Calculated properties

third intermediate in the aqueous cleavage of the Si-N bond of Si(NH2)3-NHSi(OH)3 (a cluster model of silicon nitride) by HF2⁻, 3 further explicit waters, etchant at 1 mol/L, associative path; at this point: adduct
functional: B3LYP-D4/C-PCM
Si-N distance (bond to the leaving group): 2.083 Å
Si-F distance (new bond): 1.717 Å
angle between the new bond and the bond to the leaving group: 179 degrees

In-Ga-Zn oxide (amorphous, 2:3:1 metal atomic ratio), In atom (bonded to 4 O; 2.96 Å from the defect) at an O vacancy (charge 0; the missing O was bonded to 2 In and 1 Ga; nearest metals In at 2.2 Å, In at 2.3 Å, Ga at 2.9 Å, In at 3.0 Å and Zn at 3.4 Å)
functional: HSE06 on r2SCAN geometries
remark: such values missed their lab check, which had only other elements; a learned potential made the glass; it may ionize in a larger cell
quadrupole coupling C_Q of ¹¹⁵In: -208 MHz

loss of one H atom from adsorbed N(CH<sub>3</sub>)<sub>3</sub> to the surface, forming CH<sub>3</sub>N(CH<sub>2</sub>)CH<sub>3</sub>* and H*, on Al-terminated CuAl<sub>2</sub>(001) (θ phase)
functional: rev-vdW-DF2
remark: not checked against measurements
reaction energy (each species adsorbed separately): 0.21 eV

gallium nitride [P6<sub>3</sub>mc], substitutional P solute on the N site at the (0001) deformation fault (I2), defect charge of 0
functional: PBEsol on r2SCAN geometries
remark: not checked against measurements
segregation energy (on the site nearest the fault plane, negative if bound): -0.074 eV

TaC [Fm-3m], interstitial Al
functional: RPBE on r2SCAN geometries
remark: not checked against measurements
solution energy (against bulk Al): 8.00 eV

TiTaN2 [I41/amd], Ni migration by the interstitial mechanism, an ordered alloy
functional: r²SCAN
Bader charge of Ni (at the transition state): 0.09 e
magnetic moment of Ni (at the transition state): 0.0 μB
relaxation volume (at the transition state): 17.8 Å³
shortest Ni-N distance (at the transition state): 1.81 Å
shortest Ni-Ti distance (at the transition state): 2.04 Å
shortest Ni-Ta distance (at the transition state): 2.23 Å

ferroelectric orthorhombic hafnium oxide, C atom occupying an O lattice site, charge -1, spin 1/2, on the O site with 4 Hf at a mean 2.18 Å, about C1 symmetry, nucleus: O with 3 Hf at 2.09 to 2.12 Å, 4.26 Å from the atom with the most spin
functional: r2SCAN on HSE06 geometries
remark: the electron may be partly the host's own
quadrupole coupling eQVzz/h of ¹⁷O: 1.75 MHz
net spin on the atom (in its Voronoi cell): 0.018 electrons

gaseous HfCl3(NH2)
functional: PBE0-D3(BJ)
Hf-Cl distance (centre to ligand): 2.320 Å
Hf-N distance (centre to ligand): 1.981 Å
intrinsic atomic orbital charge on the central Hf: 1.31 e
Bader charge on the central Hf: 2.45 e